First-principles data

Q: What does r2SCAN give for Ti$_{2}$Mn$_{3}$Si (P6$_{3}$/mmc)?
A: The log-log slope of magnetic moment versus volume is 3.10 and the bulk modulus under hydrostatic loading is 107 GPa.

Q: What does r2SCAN give for PuMnBe2H8 (P-31m)?
A: The energy offset ΔE to the next same-spin valence band is 0.44 eV.

Task: estimate the r2SCAN result for Ta$_{2}$Nb$_{6}$Mo (P$\bar{1}$).
Answer: average net Bader charge per Ta atom -0.13 e, average net Bader charge per Nb atom 0.14 e and average net Bader charge per Mo atom -0.60 e

Task: estimate the r2SCAN result for Nd2Ir7 (R-3m).
Answer: DOS at the Fermi level 0.84 per eV per atom